Calculated properties

VASP (mBJ) predicts that a 0.95 µm GaAs film with a doping density of 1 × 10^15 cm^-3 has a V_BD of 31.8 V and an electron drift velocity at the onset of breakdown of 0.499 10⁷ cm/s.
PBE bands corrected to HSE06 with PBE electron-phonon scattering, in energy-diffusion and device equations predicts that 32 um 3C-C with 2E15/cm3 doping has a V_BD of 4630 V.
PBE bands corrected to HSE06 with PBE electron-phonon scattering, in energy-diffusion and device equations gives 20 µm of 2H-AlGaN2, doped to 1.8e16 cm⁻³ a V_BD of 2010 V and a maximum field strength at breakdown of 3.87 MV/cm.
VASP (mBJ) predicts that ZB-BN of thickness 10 µm with 1 × 10¹⁶ dopants per cm³ has a V_BD of 3770 V and an electron drift velocity at the onset of breakdown of 1.44 10⁷ cm/s.
VASP (mBJ) gives a 0.6 µm GaP film with a doping density of 1 × 10^15 cm^-3 a V_BD of 34.7 V and an E-field for a hole avalanche coefficient β_p of 10⁴ cm⁻¹ of 0.505 MV/cm.
PBE bands corrected to HSE06 with PBE electron-phonon scattering, in energy-diffusion and device equations predicts that 22 µm of 3C-GaN, doped to 2e15 cm⁻³ has a V_BD of 2330 V.